2×1-reconstructed Si0.5Ge0.5(100) surface, one Cl per dimer atom, etch step (*Ge)(*Si)SiCl2 + HCl(g) → (*Si)SiCl3 + *GeH (HCl breaking the Si-Ge back bond; once the site has reacted with 1 Cl2), 1.22 nm² cell by r2SCAN+rVV10 (remark: includes the strain of a crowded layer; one random arrangement of the alloy; other bonds change too) => zero-point correction to ΔE_r, infinitely separated reactants to product 0.03 eV
otherwise H-covered Si(001)-2×1, reaction Ge2H6(g) → GeH3* + GeH3* (dissociative adsorption; GeH3 goes to the Si atom and GeH3 to the C atom) at the two atoms of one dimer (bare Si and bare C), 2.36 nm² cell by r2SCAN+rVV10 (remark: other bonds change too; the product isn't quite the equation's) => change in the product's energy relative to the separated reactants on including ZPE 0.00 eV
Nb(110) with 3.3 Cl per nm² on its terrace, etch step *NbOCl2 + *Cl → NbOCl3(g) (the Nb is an adatom, and takes Cl from the terrace), 1.23 nm² cell by r2SCAN+rVV10 (remark: the initial surface has a lower form) => zero-point contribution to ΔE_rxn to the separated products 0.00 eV
clean Si(001)-2×1, reaction SnCl2(g) → SnCl2* (addition to dangling bonds; the Sn atom bridges the two sites) at the two atoms of one dimer (bare Si and bare Si), 2.36 nm² cell by r2SCAN+rVV10 (remark: other bonds change too) => change in the product's energy relative to the separated reactants on including ZPE 0.04 eV